DFT results

Compound, Space group, Functional, Remark, Highest phonon wavenumber at q = 0 (without LO–TO splitting) [cm⁻¹]
Al5Ni2, R-3m, PET-OMat-S (machine-learned potential), without LO-TO splitting, 364